[r2SCAN+rVV10] C24H10Cl4N2 [C2/c, #15]: average Bader charge of C = 0.10 e, average Bader charge of H = 0.06 e, average Bader charge of N = -1.24 e, average Bader charge of Cl = -0.14 e
[r2SCAN] GaAlAsP [R3m, #160]: average Bader charge of Ga = 0.88 e, average Bader charge of Al = 2.13 e, average Bader charge of As = -1.78 e, average Bader charge of P = -1.23 e
[r2SCAN] La3CuAg [Cmcm, #63]: average Bader charge of La = 0.91 e, average Bader charge of Cu = -1.30 e, average Bader charge of Ag = -1.42 e
[r2SCAN] La5Pd2Ge [I4/mcm, #140]: average Bader charge of La = 1.07 e, average Bader charge of Pd = -1.70 e, average Bader charge of Ge = -1.96 e
[r2SCAN] Sr2Au6AlSi [R-3m]: average Bader charge of Sr = 1.50 e, average Bader charge of Au = -1.02 e, average Bader charge of Al = 1.98 e, average Bader charge of Si = 1.15 e
[r2SCAN+rVV10] Rb3PbSn2Cl9 [P-3m1, #164]: average Bader charge of Rb = 0.91 e, average Bader charge of Pb = 1.30 e, average Bader charge of Sn = 1.35 e, average Bader charge of Cl = -0.75 e
[r2SCAN] Pd2AgZn5 [I4/mmm, #139]: average Bader charge of Pd = -0.56 e, average Bader charge of Ag = -0.33 e, average Bader charge of Zn = 0.29 e
[r2SCAN] La3RhGa3Sn2 [P-62m, #189]: average Bader charge of La = 1.39 e, average Bader charge of Rh = -1.10 e, average Bader charge of Ga = -0.21 e, average Bader charge of Sn = -1.20 e
[r2SCAN] YPd2P2 [I4/mmm]: average Bader charge of Y = 1.80 e, average Bader charge of Pd = -0.32 e, average Bader charge of P = -0.58 e
[r2SCAN+rVV10] NaTl3Cl6 [P21/c]: average Bader charge of Na = 0.88 e, average Bader charge of Tl = 0.99 e, average Bader charge of Cl = -0.64 e
[r2SCAN] AgAu3Ga [P21/m, #11]: average Bader charge of Ag = 0.18 e, average Bader charge of Au = -0.29 e, average Bader charge of Ga = 0.69 e
[r2SCAN] Ta2WAu [Cmmm, #65]: average Bader charge of Ta = 0.62 e, average Bader charge of W = -0.39 e, average Bader charge of Au = -0.86 e
[r2SCAN] K4(H3AsO4)(HSO4)2(SO4) [P-1, #2]: average Bader charge of K = 0.90 e, average Bader charge of H = 0.66 e, average Bader charge of As = 2.85 e, average Bader charge of S = 4.05 e, average Bader charge of O = -1.37 e
[r2SCAN] AgNbO3 [R-3, #148]: average Bader charge of Ag = 0.75 e, average Bader charge of Nb = 2.80 e, average Bader charge of O = -1.18 e
[r2SCAN] Y2Pt4GaAl3 [P-4m2, #115]: average Bader charge of Y = 1.83 e, average Bader charge of Pt = -2.41 e, average Bader charge of Ga = 0.33 e, average Bader charge of Al = 1.89 e
[r2SCAN+rVV10] CsLaIn2Br6 [R3, #146]: average Bader charge of Cs = 0.85 e, average Bader charge of La = 2.01 e, average Bader charge of In = 0.73 e, average Bader charge of Br = -0.72 e